Simulation summary

| Formula | Space group | System | Functional | Result |
|---|---|---|---|---|
| V5Si | Cmmm, no. 65 | (001)-plane biaxial strain: +2% | DFT (r2SCAN) | electronic density of states near the Fermi level (within about 0.2 eV) 0.818 states/eV per atom; ΔE vs. the undeformed cell 8.681 meV per atom; mean in-plane stress (negative in compression) 5.700 GPa |
| Cu3Pb | R-3m, no. 166 | - | EAM (force field) | lowest zone-centre optic mode frequency (negative when imaginary) 34.28 cm^-1 |